First-principles data

r2SCAN+SOC run on K2SrCdSb2 in Pmc21 (remark: The undoped crystal's own electrons and holes change the coefficient by 10 μV/K or more up to 10¹⁸ per cm³ at 600 K and up to 10¹⁹ at 900 K, and the second set's often at heavier doping and lower temperature too. Those values hang on the gap, and on giving electrons and holes the same relaxation time. r2SCAN usually makes a gap too narrow. HSE06 gives these bands a gap of 0.73 eV) finished: undoped Seebeck coefficient (300 K) = -496 μV/K, undoped Seebeck coefficient (600 K) = -293 μV/K, undoped Seebeck coefficient (900 K) = -216 μV/K
r²SCAN run on Cu1 Ga1 Se3 Ti1 in Cmcm, no. 63 (remark: has imaginary modes; may be too low, without LO-TO splitting) finished: highest phonon frequency = 284 cm-1
r2SCAN+SOC run on Ca1 La2 N6 Ta2 in I4/mmm, no. 139 (remark: The undoped crystal's own electrons and holes change the coefficient by 10 μV/K or more up to 10¹⁸ per cm³ at 300 K, up to 10¹⁹ at 600 K and up to 10²⁰ at 900 K, and the second set's often at heavier doping and lower temperature too. Those values, of which some even have their sign reversed, hang on the gap, and on giving electrons and holes the same relaxation time. r2SCAN usually makes a gap too narrow. HSE06 gives these bands a gap of 0.78 eV) finished: undoped Seebeck coefficient (a, 300 K) = -309 μV/K, undoped Seebeck coefficient (a, 600 K) = -189 μV/K, undoped Seebeck coefficient (a, 900 K) = -143 μV/K, undoped Seebeck coefficient (c, 300 K) = -501 μV/K, undoped Seebeck coefficient (c, 600 K) = -516 μV/K, undoped Seebeck coefficient (c, 900 K) = -558 μV/K
r2SCAN+U and HSE06 run on alpha-VO(TeO3) in P2_1/c, no. 14 finished: strongest infrared line = 563 cm-1, strongest infrared line's intensity = 1246 km/mol, total infrared intensity = 6876 km/mol, highest polar longitudinal frequency = 872 cm-1